When Cl₂ on mono-H-terminated Si(100)-(2×1), both dimer atoms carrying one H each (coverage 0.85 per nm², reacted: split into 2 × Cl (on Si), 1 Cl-Cl bond opened) is calculated with HSE06-D3//r2SCAN+rVV10 (remark: not checked against measurements; other products may be lower), the ΔE_ads, reactive, from the gas phase (exothermic < 0) is -3.66 eV.

When C adatom on free-standing monolayer 2H-MoSe₂ is calculated with r2SCAN+rVV10 (remark: the same atoms are lower as another defect; such values missed their lab check), the trap level Et − Ev (2+/+) is -0.28 eV, the trap depth Ec − Et (2+/+) is 1.85 eV, the ε(+2/+1) vs. vacuum is -5.86 eV, the trap level Et − Ev (+/0) is 0.50 eV, the donor ionization energy (+/0) is 1.07 eV and the ε(+1/0) vs. vacuum is -5.08 eV.

We ran rev-vdW-DF2 on conversion of the ring species cyclo[C(CH₃)CH₂CH₂CH₂CH]* to cyclo[C(CH₃)CH₂CH₂CHCH]* with release of H* onto Al/Sc-terminated Al₃Sc(111) (remark: not checked against measurements) and found that its reaction energy with each species adsorbed separately is -0.11 eV.

When gaseous Cr(triaz)3 (triaz: 1,3-diisopropyltriazenido) is calculated with PBE0-D3(BJ), the d_min(Cr-N), central atom to ligand is 2.019 Å, the longest Cr-N bond length, centre to ligand is 2.038 Å, the IAO atomic charge at the Cr center is 1.23 e and the Bader partial charge on the Cr centre is 1.78 e.

When the gas-phase reaction Al(EtCp) → Al + EtCp is calculated with a collision-limit estimate on ωB97M(2)//PBE0-D3(BJ) with Lindemann falloff (remark: not checked against measurements), the log k upper limit (base 10, k in s⁻¹) at 300 °C and 100 Pa N₂ is -18.6.

When the reaction W(CH3NCH2)(N(CH3)2)* → W(N(CH3)2)* + CH3NCH2* on W(110) is calculated with harmonic transition-state theory on RPBE//rev-vdW-DF2, the log10 k_fwd (s⁻¹) at 200 °C is 1.1, the log10 k_fwd (s⁻¹) at 300 °C is 3.3, the log10 k_fwd (s⁻¹) at 400 °C is 4.8 and the log10 of the reverse rate constant in s⁻¹ at 300 °C, per site at unit coverages is 7.6.

We ran transition-state theory on r2SCAN+rVV10 on the etch step (*N)2SiF2 + H2O(g) → (*N)SiF2(OH) + *NH (H2O breaking the Si-N back bond; once the site has reacted with 1 HF; the site also has a dative bond to *NH2) on β-Si₃N₄(0001) slab capped with 6.0 OH/nm² and 6.0 NH/nm² (1.50 nm² supercell) (remark: this method missed its lab check on barriers; the surface is metastable, as it has a lower form) and found that its log₁₀ of the barrier-crossing rate (s⁻¹ per free site) from the gas phase at 250 °C and 1 Torr is -0.2, its log₁₀ of the barrier-crossing rate (s⁻¹ per free site) from the gas phase at 600 °C and 1 Torr is 0.5, its base-10 logarithm of the first-order rate constant in s⁻¹ for reaction of the adsorbed reactant at 25 °C is -3.7, its base-10 logarithm of the first-order rate constant in s⁻¹ for reaction of the adsorbed reactant at 250 °C is 3.0 and its base-10 logarithm of the first-order rate constant in s⁻¹ for reaction of the adsorbed reactant at 600 °C is 6.6.

When molecular O₂ at an interstitial site in a-Ga-Zn-O (Ga:Zn atomic ratio 5:1) (void-adjacent site, q = 0 geometry: triplet O₂, d(O–Zn) = 2.46 Å, no metal bond on the second O) is calculated with HISS (remark: a learned potential made the glass; not checked against measurements, and a related check on crystals missed; one site in one model), the effective electron–electron correlation energy U is 0.02 eV.

When a Ga atom (neighbours O at 1.84, 1.87, 1.88 and 1.92 Å; H at 1.96 Å; nearest metal Ga at 2.80 Å; 1.96 Å from the defect) at interstitial H (charge 0; as H on metal; nearest metals Zn at 1.7 Å, Ga at 2.0 Å, Zn at 2.3 Å, Ga at 2.5 Å and Ga at 3.4 Å) in a-InGaZnO (In:Ga:Zn = 1:1:2) is calculated with HSE06 on r2SCAN geometries (remark: a learned potential made the glass; the structure isn't a minimum in HSE06; this method's Ga and In couplings were 30 to 70% too small in two measured radicals; the isotropic part lacks core polarization; this form is never the stable one in HSE06), the ⁶⁹Ga isotropic HFC constant is -162 MHz, the ⁶⁹Ga hyperfine tensor eigenvalue closest to zero is -147 MHz, the intermediate-magnitude principal component of the gallium-69 hyperfine interaction is -166 MHz and the principal value of A(⁶⁹Ga) with the largest magnitude is -172 MHz.

We ran ωB97M-V/SMD//B3LYP-D4 on the breaking of the Ga-N bond in a cluster model of GaN, Ga(OH)₂(H₂O)-NH₂, on reaction with HBr in the aqueous phase (3 extra explicit H2O, [preassociated etchant] = 1 M, via initial coordination of the entering group to the metal) (remark: this method missed its lab check; includes the metal's uptake of water; the metal may hold too few waters) and found that its relative Gibbs energy of the pre-reactive complex (25 °C, separated reactants as zero) is -17.9 kJ/mol, its activation free energy from the separated reactants to the first transition state (Ga–Br bond formation) at 25 °C is -13.9 kJ/mol, its G_rel of the intermediate after coordination of a new non-water ligand to the metal and before bond cleavage (25 °C, reference: separated reactants) is -25.9 kJ/mol, its ΔG of TS2 vs. separated reactants (Ga–N cleavage, 25 °C) is 13.7 kJ/mol and its free energy of the product complex with respect to the isolated reactants at 25 °C is -30.7 kJ/mol.

When the etch step (*O)Si(OH)3 + H2O(g) + NH3(g) → *OH + NH3(g) + Si(OH)4(g) (H2O breaking the last Si-O back bond, with NH3 as the proton's relay; once the site has reacted with 1 H2O) on hydroxylated α-quartz SiO₂(0001) (9.7 geminal silanols/nm²) (1.44 nm² supercell) is calculated with HSE06-D3(BJ)//r2SCAN+rVV10 with a ωB97M-V cluster correction (remark: not checked against measurements; other bonds change too), the reaction energy from separated reactants to separated products is 0.86 eV, the energy of the adsorbed products relative to the separated reactants is -0.57 eV and the energy cost of releasing both volatile products from the surface into the gas phase is 1.43 eV.

We ran RPBE//rev-vdW-DF2 on the elementary step cyclo[CH(SiI₂)CHCHCHCH]_ads → Cp_ads + SiI₂_ads at the silicon-terminated Mo₃Si(110) surface (remark: the barrier may be too low, as DFT didn't follow the whole path; the barrier may be far too high, as the path may not begin at the reactant's lowest pose) and found that its transition-state energy relative to the adsorbed reactant is 0.92 eV.

When a Zn atom (bonded to 4 O at 1.89 to 2.04 Å) in a-InGaZnO (In:Ga:Zn = 1:1:4) (defect-free, melt-quenched sample 1) is calculated with DFT (r2SCAN) (remark: such values missed their lab check; a learned potential made the glass), the ⁶⁷Zn quadrupole coupling constant (C_Q) is 37.1 MHz and the ηQ is 0.52.

We ran DFT (r2SCAN) on a Ga atom (bonded to 4 O; 3.65 Å from the defect) at interstitial H (charge +1; as a hydroxyl; nearest metals Ga at 2.4 Å, Ga at 2.5 Å, Ga at 3.0 Å, Ga at 3.3 Å and Ga at 3.4 Å) in non-crystalline Ga₂O₃ (remark: such values missed their lab check; a learned potential made the glass) and found that its ⁷¹Ga QCC (C_Q) is 20.7 MHz and its ηQ is 0.57.

When the reaction SiH2I2 → SiH2I* + I* at a full inhibitor layer of butanethiol (bound by BuSH → C4H9S* + ½ H2; 6.1 per nm²) on clean (111) surface of copper (1.48 nm² surface unit cell) is calculated with optB88-vdW//r2SCAN+rVV10 (remark: not checked against measurements; other bonds change too; the inhibitors move aside, over an unknown barrier), the ΔE, separated reactants → adsorbed products is 2.02 eV.

We ran scalar-relativistic ωB97M-V on an isolated neutral Hf–Ta atom pair (lowest state found, E(AB) − E(A) − E(B)) (remark: not checked against measurements; lacks spin-orbit coupling, which matters here) and found that its interaction energy at a separation of 1.1 Å is 155.0 eV, its interaction energy at a separation of 1.2 Å is 94.98 eV, its interaction energy at a separation of 1.3 Å is 58.22 eV, its interaction energy at a separation of 1.4 Å is 35.07 eV, its interaction energy at a separation of 1.5 Å is 20.65 eV and its interaction energy at a separation of 1.6 Å is 11.81 eV.

We ran DFT (r2SCAN) on Nb on Hf's site in HfO2 in Pca21 (remark: this charge state isn't settled) and found that its Bader charge on Nb for defect charge state q = -3 is 1.43 e.

When a (110) superlattice of perovskite SrTiO3 and LaScO3 (1 and 1 cation planes in turn, stress-free, space group P21) is calculated with r2SCAN+rVV10 (remark: not checked against measurements), the effective number of neighbours coordinating lanthanum is 8, the maximum La displacement from the ideal position is 0.13 Å, the mean bond distance around Sc is 2.076 Å, the length of the shortest bond to any scandium atom is 2.036 Å, the effective number of neighbours coordinating scandium is 6 and the maximum Sc displacement from the ideal position is 0.02 Å.

When the elementary step CHCN* → CH* + CN* on TiN(100) with mixed N/Ti termination is calculated with harmonic transition-state theory on rev-vdW-DF2 (remark: this method missed its lab check on barriers), the log10 k_fwd (s⁻¹) at 200 °C is -8.7, the log10 k_fwd (s⁻¹) at 300 °C is -4.9, the log10 k_fwd (s⁻¹) at 400 °C is -2.1 and the log10 of the reverse rate constant in s⁻¹ at 300 °C, per site at unit coverages is 4.6.

We ran hybrid DFT (HSE06) on substitutional C_O in the a-HfO₂-based stack between TiN(001) electrodes, O excess 5.2 nm⁻² (site in the electrode's interface layer (interface 1), CN(Hf) = 1, CN(Ti) = 1, 8.6×10¹³ cm⁻²) (remark: one site in one model; the defect moves or rebonds away from this site; includes a wider rearrangement of the stack; not checked against measurements) and found that its E^f(EF = EF,electrode) with atomic chemical potentials μ from graphite and molecular O₂ is 5.60 eV.

When a Ga atom (neighbours O at 1.78, 1.83, 1.84 and 1.87 Å; nearest metal Ga at 3.00 Å; 4.94 Å from the defect) at an O vacancy holding one H (charge 0; as H on metal; the missing O was bonded to 2 Ga and 2 Zn; nearest metals Zn at 1.9 Å, Ga at 2.1 Å, Ga at 2.1 Å, Zn at 2.3 Å and Zn at 3.2 Å) in amorphous oxide of Ga and Zn in the atomic ratio 1:1 is calculated with DFT (r2SCAN) (remark: a learned potential made the glass; this form is never the stable one in HSE06), the s-orbital spin population in the atom's PAW sphere is -0.002 electrons, the np↑ − np↓ within the atomic PAW sphere is -0.003 electrons and the local d spin magnetization in the PAW sphere is 0.001 electrons.

We ran transition-state theory on ωB97M-V//r2SCAN+rVV10 on the reaction H* + H* → H2(g) (recombinative desorption) at neighbouring atoms of two dimers in one row (Si-H and Si-H) on H-covered Si(001)-2×1, with one C atom just under the site (2.36 nm² cell) (remark: r2SCAN+rVV10 missed its lab check on barriers) and found that its decadic logarithm of the kinetic constant for passing over the barrier, k in s⁻¹, at 400 °C is -10.4, its decadic logarithm of the kinetic constant for passing over the barrier, k in s⁻¹, at 600 °C is -4.9, its decadic logarithm of the kinetic constant for passing over the barrier, k in s⁻¹, at 800 °C is -1.4 and its decadic logarithm of the kinetic constant for passing over the barrier, k in s⁻¹, at 1000 °C is 1.0.

We ran r2SCAN+rVV10 on the reaction TiCl2* → TiCl* + Cl* (further dissociation; following TiCl4 → TiCl3* + Cl* and then TiCl3* → TiCl2* + Cl*; the grafted Ti is bonded to four Mo of the surface) on uncovered Mo(110) surface (surface cell area 1.12 nm²) and found that its R(Ti-Cl) in the transition-state geometry, bond broken is 3.12 Å and its minimum possible magnitude of the imaginary frequency at the saddle point is 17 cm-1.

When a Ga atom (bonded to 5 O; 3.81 Å from the defect) at interstitial H (charge -1; as H on metal; nearest metals Ga at 1.6 Å, Zn at 2.1 Å, Ga at 2.7 Å, Ga at 3.1 Å and Ga at 3.2 Å) in a-InGaZnO (In:Ga:Zn = 1:2:1) is calculated with HSE06 on r2SCAN geometries (remark: such values missed their lab check; a learned potential made the glass; usually not the lowest form at this charge; includes a lasting rearrangement of the glass), the ⁷¹Ga QCC (C_Q) is -9.3 MHz.

We ran optB88-vdW//r2SCAN+rVV10 on HfCl4 adsorbed on a full inhibitor layer of acetic acid (bound by AcOH + OH* → C2H3O2* + H2O; 3.8 per nm²) on disordered RuO₂ layer on Ru(0001), with 3.8 OH per nm² (a model of ruthenium's native oxide) (1.57 nm² surface unit cell) (remark: not checked against measurements; its electronic state is in doubt; one patch of a glass that a learned potential made) and found that its adsorption energy of the intact molecule, negative when bound is -1.88 eV.

We ran r2SCAN+rVV10 on polar Pca2₁ Hf₀.₅Zr₀.₅O₂ containing In on 18.8% of cation sites together with compensating O-site vacancies on 4.69% of O sites (no applied stress, one SQS realization with cell contents Hf₁₃Zr₁₃In₆O₆₁) (remark: the polar phase is strongly distorted; a more distorted form of the stress-free polar phase is lower) and found that its V/N_cation is 33.68 Å³ and its mean displacement of the anions along the polar axis from the cubic fluorite positions is 0.227 Å.

When the reaction CH2C(O)CHCO* → CHC(O)CHCO* + H* on Co(0001) is calculated with harmonic transition-state theory on RPBE//rev-vdW-DF2, the log10 k_fwd (s⁻¹) at 200 °C is 4.6, the log10 k_fwd (s⁻¹) at 300 °C is 6.1, the log10 k_fwd (s⁻¹) at 400 °C is 7.2 and the log10 of the reverse rate constant in s⁻¹ at 300 °C, per site at unit coverages is 8.9.

When Cr on Ga's site in wurtzite GaN in P63mc (charge 0, spin 3/2, about C1 symmetry, nucleus: Ga with 4 N at 1.94 to 1.95 Å, 3.21 Å from the atom with the most spin) is calculated with hybrid DFT (HSE06), the nuclear quadrupole coupling constant (NQCC) of gallium-69 is -2.12 MHz, the quadrupolar asymmetry parameter ηQ is 0.79, the site spin magnetisation (Voronoi-cell integration) is 0.012 electrons, the s-orbital spin population in the atom's PAW sphere is 0.005 electrons, the Np↑ − Np↓ in the atom's PAW sphere is 0.006 electrons and the d-projected spin magnetization within the atom's PAW sphere is 0.002 electrons.

When an O atom (bonded to 1 In and 2 Zn; 3.95 Å from the defect) at interstitial H (charge +1; as a hydroxyl; nearest metals Zn at 2.6 Å, In at 2.7 Å, In at 2.7 Å, In at 2.9 Å and Zn at 2.9 Å) in a-InGaZnO (In:Ga:Zn = 5:1:6) is calculated with HSE06 on r2SCAN geometries (remark: such values missed their lab check; a learned potential made the glass), the ¹⁷O QCC (C_Q) is -2.64 MHz.

When interstitial hydrogen in amorphous indium zinc oxide (In:Zn = 2:1) is calculated with HISS (remark: a learned potential made the glass; not checked against measurements), the sample-to-sample spread (1σ) in the +1/-1 transition level, with each charge at its most stable site and only the hydride form at charge -1 is 0.13 eV.

We ran ωB97M-V//ωB97X-D3(BJ) on gaseous MoH2 (name: molybdenum dihydride) (remark: spin-contaminated) and found that its ΔE for anion relaxation from the neutral equilibrium structure is -0.56 eV.

When the gas-phase reaction CH3CH2CH3 → CH3CHCH3 + H is calculated with a collision-limit estimate on CCSD(T)//PBE0-D3(BJ) with Lindemann falloff (remark: not checked against measurements), the log k upper limit (base 10, k in s⁻¹) at 300 °C and 100 Pa N₂ is -19.9.